Crystal & Space group & Case & Method & Result \\
\hline
V2Ti2O7 & P-1 & - & PBEsol+DMFT & maximum PM-phase persistent d-shell moment 1.882 Bohr magnetons; max. instantaneous d moment 2.184 Bohr magnetons \\
B20 NiSi & P213 & Au substituting for Si, 1 in 16 & mBEEF & N(E) within ~0.4 eV of EF 0.314 states/eV per atom \\